Simulation summary

Formula, System, Theory, Remark, Result
gaseous MoCl4(NMe2), name: tetrachloro(dimethylamido)molybdenum, ωB97X-D3(BJ), -, zero-point energy EZP 2.395 eV
gaseous CF3CH2OH⁺, "doublet, cation of: 2,2,2-trifluoroethanol", ωB97X-D3(BJ), -, zero-point energy EZP 1.538 eV
gaseous GeCl2(OMe)⁺, "singlet, cation of: dichloro(methoxo)germanium", ωB97X-D3(BJ), -, zero-point energy EZP 1.247 eV; min. harmonic vib. freq. 73 1/cm; maximum harmonic wavenumber ν̃_max 3212 1/cm
gaseous Hf(OiPr)4⁻, "doublet, anion of: tetraisopropoxohafnium", ωB97X-D3(BJ), the ion is at best metastable, zero-point energy EZP 10.627 eV
gaseous FeCl3, name: iron trichloride, ωB97X-D3(BJ), -, zero-point energy EZP 0.103 eV
gaseous Hf(NHMe)(OMe)3, name: trimethoxo(methylamido)hafnium, ωB97X-D3(BJ), -, zero-point energy EZP 4.832 eV
gaseous Ru(allyl)Br(CO)2, name: (allyl)bromodicarbonylruthenium, ωB97X-D3(BJ), -, zero-point energy EZP 2.449 eV
gaseous BEt⁺, "doublet, rearranged, cation of: ethylboron", ωB97X-D3(BJ), -, zero-point energy EZP 1.748 eV; min. harmonic vib. freq. 335 1/cm; maximum harmonic wavenumber ν̃_max 3232 1/cm